InN (R3m)
functional: HSE
computed smallest direct gap: 0.548 eV
measured: InN (P63mc): band gap 0.7 eV (approximate)

MgB4 (Pnma), +2.4% biaxial strain in the (100) plane, other dimensions held
functional: SCAN+rVV10
computed smallest direct gap: 0.907 eV

ordered PtSn0.5Ge0.5Se (P2_1), (001)-plane biaxial strain: -1.5%
functional: HSE
computed smallest direct gap: 1.267 eV
energy relative to the unstrained cell: 8.048 meV/atom
mean in-plane stress, positive in tension: -4.483 GPa

Cs2NaIrCl6 (Fm-3m)
functional: HSE
computed smallest direct gap: 3.124 eV
hole mass (harmonic mean over directions): 2.989 m_e

Zr2Pt3S5Se5 (P3m1)
functional: HSE06+D3(BJ)
computed smallest direct gap: 0.896 eV

GeSc4Se7 (P-3m1)
functional: M08-HX
computed smallest direct gap: 4.064 eV

MoPt2Se5Te (Cm), uniaxial strain ∥ [010]: +0.75%
functional: HSE
computed smallest direct gap: 0.483 eV

NaYO2 (R-3m)
functional: HSE
computed smallest direct gap: 6.082 eV

ordered KSn2Se0.5S3.5 (P1), (010)-plane biaxial strain: +3%
functional: revPBE0
computed smallest direct gap: 3.557 eV

Cs3PO2S2 (Imm2)
functional: vdW-DF3-opt1
computed smallest direct gap: 2.953 eV

CoPSe (P213), on the lattice of CoPS
functional: MGGAC
computed smallest direct gap: 1.814 eV

Ag3NbSe2Te2 (Fmm2), on the lattice of K3NbSe2Te2
functional: HISS
computed smallest direct gap: 2.216 eV
hole mass (harmonic mean over directions): 0.685 m_e